Computed values

CsCl-type MgRh (space group Pm-3m), (110) top surface, current in that plane and perpendicular to [001], single crystal with fully diffuse surfaces by r²SCAN + a Boltzmann size-effect model (remark: not checked against measurements; its bulk resistivity comes from a calculation that missed its lab check) -> ρ_film (5 nm, 295 K) 12.3 μΩ cm, ρ_film (10 nm, 295 K) 8.55 μΩ cm, ρ_film (20 nm, 295 K) 6.39 μΩ cm
non-crystalline SiO2 with 4.1 surface OH groups per square nanometer, reaction C11H19O2* + H2O → Hthd + OH* at a full inhibitor layer of 2,2,6,6-tetramethyl-3,5-heptanedione (enol) (bound by Hthd + OH* → C11H19O2* + H2O; 1.4 per nm²), cell footprint 1.45 nm² by HSE06-D3(BJ)//r²SCAN+rVV10 (remark: r2SCAN+rVV10 missed its lab check on layers' densities and losses; one patch of a glass that a learned potential made; the reference surface relaxed to a lower form; the slab has a lower form) -> activation energy from the adsorbed state 1.24 eV, transition-state energy relative to the separated reactants 0.88 eV, energy change of reaction from isolated reactants to adsorbed products -0.22 eV, reaction energy to the fully separated products, referenced to the separated reactants 0.48 eV, E_des of the gaseous product 0.69 eV
gas-phase dissociative electron attachment e⁻ + NHMe → CH3⁻ + NH, parent molecule: methylaminyl radical by PBE0-D3(BJ)//ωB97X-D3(BJ) (remark: not checked against measurements) -> minimum energy thermochemically required for the reaction at 0 K 3.43 eV
Rh2Si (space group Pnma), 0.2 atomic percent excess silicon by r²SCAN + transition-state theory with r²SCAN vibrations (remark: this method missed its lab check on diffusion in compounds; a lower path may exist) -> Ea of the formula-unit net-transport diffusivity (not tracer) at 300 °C, ∥ a 2.05 eV, lg(D∥a/(cm²/s)) for net, non-tracer transport of complete formula units, T = 100 °C -30.3, lg(D∥a/(cm²/s)) for net, non-tracer transport of complete formula units, T = 300 °C -20.7, lg(D∥a/(cm²/s)) for net, non-tracer transport of complete formula units, T = 400 °C -18.0, a-axis Arrhenius prefactor of the formula-unit diffusivity for net mass transport, non-tracer 0.002 cm²/s, a-axis formula-unit diffusion activation volume for net mass transport, not tracer diffusion 0.89 atomic volumes
adlayer of Cp on Si-terminated tetragonal MoSi2(112), 1.65 nm² of surface per periodic cell by rev-vdW-DF2 (remark: the surface itself rearranges; a forced packing, past saturation) -> work function at an adsorbate density of 6.1 nm⁻² 4.05 eV, q_Bader per adsorbate (average, 6.1 nm⁻²) -0.64 e
fluorine-assisted abstraction NH3* + F* → NH2* + HF* on Mo(110) precovered with 7.1 F per nm², 1.12 nm² of surface per periodic cell by harmonic transition-state theory on RPBE//rev-vdW-DF2 (remark: the layer rearranges into a higher form than its reference, and a lower one may exist) -> log10 of the forward rate coefficient in s⁻¹ per surface site at 200 °C, for unit coverages of the reactants 3.4, log10 of the forward rate coefficient in s⁻¹ per surface site at 300 °C, for unit coverages of the reactants 5.1, log10 of the forward rate coefficient in s⁻¹ per surface site at 400 °C, for unit coverages of the reactants 6.3
La-doped polar orthorhombic Hf0.5Zr0.5O2 (Pca2₁) with La on 6.25% of cation sites and charge-compensating vacancies on 1.56% of O sites, σ = 0, single SQS configuration, Hf15Zr15La2O63 by DFT-LDA (remark: not checked against measurements) -> a-axis length 5.225 Å, lattice parameter b 5.022 Å, c-axis lattice constant 5.058 Å
GaN, complex of the fluorine interstitial and a vacant gallium site, charge -2, atom: F with 1 N at 1.47 Å, part of the defect by DFT (r2SCAN) -> F Bader charge q (ground state) -0.40 e
InGaZnO4 in a low-density amorphous state at 5.53 g/cm³, Zn atom (bonded to 4 O; 3.42 Å from the defect) at an O vacancy holding one H (charge +1; as H on metal; the missing O was bonded to 3 Ga and 1 Zn; nearest metals Ga at 2.1 Å, Zn at 2.2 Å, Ga at 2.4 Å, Ga at 2.5 Å and Ga at 3.1 Å) by HSE06 on r²SCAN geometries (remark: such values missed their lab check; a learned potential made the glass; the structure isn't a minimum in HSE06) -> ⁶⁷Zn NMR quadrupolar coupling parameter C_Q -27.7 MHz
tetragonal (P42/nmc) ZrO2 with Sm on 12.5% of the cation sites and compensating vacancies on 3.12% of the O sites, stress-free, one quasi-random Zr28Sm4O62 cell by hybrid DFT (HSE06) (remark: not checked against measurements; the tetragonal cell is distorted, and is tetragonal only on average; the cell is held, and may deform if free) -> ε∞ (mean) 4.61
amorphous In-Ga-Zn oxide (In:Ga:Zn = 4:2:3), O atom (neighbours In at 2.05 Å (which has 5 O), In at 2.10 Å (5 O), In at 2.11 Å (6 O)), defect-free, quenched sample 2 by HSE06 ΔSCF on r²SCAN geometries (remark: not checked against measurements; a learned potential made the glass) -> O 1s core-level binding energy shift relative to the O average in the defect-free film -0.34 eV
Al (space group Fm-3m), relaxed [100] tensile loading at a fixed hydrostatic pressure of 8 GPa, with the pressurized crystal as the stress and strain reference by DFT (r2SCAN) -> ε_trans (⊥ load, ⊥ [010]) at ε_axial = +1% -0.3 %, ε_trans (⊥ load, ⊥ [010]) at ε_axial = +2.5% -0.7 %, ε_trans (⊥ load, ⊥ [010]) at ε_axial = +5% -1.4 %, ε_trans (⊥ load, ⊥ [010]) at ε_axial = +7.5% -1.9 %, ε_trans (⊥ load, ⊥ [010]) at ε_axial = +10% -2.4 %, ε_trans (⊥ load, ⊥ [010]) at ε_axial = +12.5% -2.8 %